{"formula": "SrMg2Bi2", "sg": "I4/mmm", "xc": "optB88-vdW", "cell volume per atom [Å3/atom]": 30.9}
{"formula": "Bi2S2Se", "sg": "Pnnm", "xc": "mBEEF", "computed energy band gap [eV]": 0.98}